Calculated properties

We ran DFT (r2SCAN) on the (110) surface of Ti3Pt (space group Pm-3n) and found that its surface energy σ is 2.28 J m-2.